Crystal & Case & Method & Remark & Result \\
\hline
Ge(111), with one H on each top Ge atom & etch step (*Ge)Ge(OH)3 + H2O(g) → *GeH + Ge(OH)4(g) (H2O breaking the last Ge-Ge back bond), 1.25 nm² cell & r²SCAN+rVV10 & its k-points omit Γ, so the gap may be too wide & vacuum-aligned lowest unoccupied level of the product slab, free of gaseous products -3.20 eV \\
Si(110), with one H on each top Si atom & etch step (*Si)(*SiH)2SiF + HF(g) + H2O(g) → (*Si)(*SiH)SiF2 + *SiH2 + H2O(g) (HF breaking the Si-Si chain bond, with H2O as the proton's relay), 1.25 nm² cell & r²SCAN+rVV10 & its k-points omit Γ, so the gap may be too wide & vacuum-aligned lowest unoccupied level of the product slab, free of gaseous products -3.45 eV \\
α-cristobalite SiO2(101) with a single-silanol surface concentration of 4.9 × 10¹⁴ cm⁻² & reaction O-SiH2(NHtBu)* + iPrOH → O-SiH2(OiPr)* + tBuNH2 (co-reactant's ligand exchange; following O-H* + SiH2(NHtBu)2 → O-SiH2(NHtBu)* + tBuNH2; the grafted Si is bonded to one O of the surface), 1.63 nm² supercell & HSE06-D3(BJ)//r²SCAN+rVV10 & - & lowest unoccupied energy level of the product slab with respect to vacuum, without any gaseous by-product -0.84 eV \\
Si0.5Ge0.5(100)-(2×1), with one H on each dimer atom & etch step (*Ge)2(*SiH)Ge• + CH2F2(g) → (*Ge)2(*SiH)GeF + CH2F(g) (the dangling bond taking F from CH2F2), 1.22 nm² cell & r²SCAN+rVV10 & its k-points omit Γ, so the gap may be too wide; one random arrangement of the alloy & vacuum-aligned lowest unoccupied level of the product slab, free of gaseous products -3.73 eV \\
(110) face of In0.5Ga0.5As with no preadsorbed species & etch step *Ga + *AsH2 + HCl(g) → *Ga-Cl + AsH3(g) (HCl turning AsH2 into AsH3, with its Cl going to Ga; once the site has reacted with 2 HCl), 1.46 nm² surface cell & HSE06-D3(BJ)//r²SCAN+rVV10 & its k-points omit Γ, so the gap may be too wide; the alloy is an ordered stand-in & vacuum-aligned lowest unoccupied level of the product slab, free of gaseous products -4.15 eV \\
β-Si3N4(0001) with 6.0 NH2 and 6.0 NH per nm² & reaction N-SiH2(NEt2)* + N2H4 → N-SiH2(NHNH2)* + HNEt2 (co-reactant's ligand exchange; following N-H* + SiH2(NEt2)2 → N-SiH2(NEt2)* + HNEt2; the grafted Si is bonded to one NH of the surface), 1.50 nm² cell & HSE06-D3(BJ)//r²SCAN+rVV10 & - & lowest unoccupied energy level of the product slab with respect to vacuum, without any gaseous by-product -0.83 eV \\
(0001) surface of α-Al2O3, hydroxylated with 5.1 terminal and 5.1 bridging OH per nm² & reaction O-H* + Si2Cl6 → O-Si(SiCl3)Cl2* + HCl (first ligand exchange; SiCl3 = trichlorosilyl), 1.37 nm² supercell & HSE06-D3(BJ)//r²SCAN+rVV10 & - & lowest unoccupied energy level of the product slab with respect to vacuum, without any gaseous by-product -1.92 eV \\